Computed values

DFT (PBEsol) run on monoclinic Hf₀.₅Zr₀.₅O₂, space group P21/c, with La on 9.38% and P on 9.38% of cation sites, relaxed lattice parameters and positions (zero stress), one Hf₁₃Zr₁₃La₃P₃O₆₄ SQS, no configurational averaging (remark: not checked against measurements) finished: calculated VBM–CBM gap (counting any defect levels) = 3.63 eV
DFT (r2SCAN) run on titanium silicide (TiSi₂) in Cmcm, #63, P bound to the Si vacancy, most stable of the nonequivalent Si vacancy sites, P with 2 Si and 6 Ti neighbors finished: minimum P-Si distance = 2.36 Å, minimum P-Ti distance = 2.57 Å, P–vacancy distance (vacancy on the nearest ideal Si site) = 0.12 Å
DFT (PBEsol) run on Al in Fm3̄m, #225, atomic hydrogen adsorbed on the (111) surface, step-bound H* with 2 Al of the edge row in its first shell, 1 H* per 8.5 Å of close-packed B step (triangular microfacet), unreconstructed vicinal (332), 13.1 Å terraces finished: z − z(unrelaxed step edge) = 0.90 Å, in-plane offset Δx from the unrelaxed step edge in the step-down direction = 0.51 Å, minimum H-Al distance = 1.83 Å
r2SCAN on r2SCAN+rVV10 geometries run on (0001)-oriented α-Al₂O₃ with its surface hydroxylated to 15.3 bridging OH per nm², Ga atom (in Cl3Ga; bonded to 3 Cl, and to O of the surface; one of 2 alike) of reacted Ga2Cl6 (split into 2 × Cl3Ga (on O)), adsorption density 0.73 nm⁻² (remark: other products may be lower) finished: Bader charge on Ga in the ground state = 1.67 e, final-state partial charge on Ga from Bader analysis, including the charge of the core hole = 1.98 e, Bader electrons gained by the adsorbate upon core-hole creation (overestimates the charge transfer) = 0.19